Formula & Space group & Functional & Volume per atom [Å³/atom] \\
\hline
IrRh$_2$Al$_3$ & Cmmm, No. 65 & vdW-DF3-opt2 & 13.4 \\